rhombohedral CsLi₂BiBr₆ (R3̄) | r2SCAN meta-GGA | V/N: 37.4 A^3/atom
ordered GaSe₀.₅S₀.₅, neutral selenium-on-gallium antisite defect (Se_{Ga}) (next to 1 Ga, 1 S and 2 Se) in a sheet, supercell size: 32 atoms, reference: pure elements | r2SCAN+D3(BJ)-ATM (remark: doubtful: it includes the strain energy of another functional's geometry) | formation energy: 3.11 eV
tetragonal Cu₈Se (1 0 0) (I4/mmm), t_film = 3.9 Å | DFT (PBEsol) (remark: doubtful) | density of states within about 0.2 eV of the Fermi energy: 0.365 states/eV per atom
trigonal Si₁₁C (P3m1), germanium incorporated on the carbon sublattice (Ge_{C}), 1/4 substitution | AM05 | density of states within about 0.4 eV of the Fermi energy: 0.084 states/eV per atom
LaRu2GeN (Cmcm) | r2SCAN+SOC (remark: doubtful: it includes the strain energy of another functional's geometry) | E_form: -0.71 eV per atom
orthorhombic Cu₂GeSe₃ (0 1 0), t_film = 11.7 Å | r2SCAN meta-GGA | density of states within about 0.2 eV of the Fermi energy: 0.102 states/eV per atom
hexagonal MgZnSSe (P6₃mc), neutral missing magnesium atom (v_{Mg}), calculated in a cell of 32 atoms | DFT (PBEsol) (remark: doubtful: the moment doesn't fit the electron count, so bands are partly filled on this k-mesh) | calculated largest energy gap near the Fermi level: 1.907 eV | calculated HOMO-LUMO gap: 0.000 eV
InGaSe2Te2 (P1) | HSEsol | calculated bandgap energy: 1.37 eV
monoclinic TaMo₁₀ (C2/m) | EAM (force field) | compression modulus: 260 GPa
monoclinic Cd₂HgZn₂S₅ (Cm) | DFT (PBEsol) | isotropic aggregate V_S: 2.056 km/s | Debye temperature derived from elastic moduli: 244.0 K
orthorhombic Ca₆AuZn₅ (0 1 0) (Cmmm), t_film = 15.3 Å | BEEF-vdW (remark: doubtful: it includes the strain energy of another functional's geometry) | surface formation energy: 0.70 J m-2
orthorhombic ZnV₂O₆ (Amm2), neutral missing oxygen atom (Va_{O}) (2-fold site), calculated in a cell of 36 atoms | r2SCAN meta-GGA | M_tot per cell: 2 μ_B | largest local magnetic moment (spin contribution): 0.742 μ_B
hexagonal Co₃Si (P6₃/mmc), lithium incorporated on the cobalt sublattice (Li_{Co}), 1/18 substitution | DFT (PBEsol) | substitutional energy: 0.39 eV
orthorhombic ordered Sn₀.₅Ge₀.₅O₂ (1 0 0) (Pmmm), t_film = 7.6 Å | r2SCAN meta-GGA | surface formation energy: 1.96 J m-2
Chevrel-phase NaMo₆Se₈, neutral missing selenium atom (v_{Se}) (next to 4 Mo), supercell size: 30 atoms, reference: pure elements | DFT (PBEsol) | formation energy: 3.17 eV
tetragonal SrNi₄In₂ (1 0 1) (I4/mcm), t_film = 13.8 Å | DFT (PBEsol) | workfunction: 3.66 eV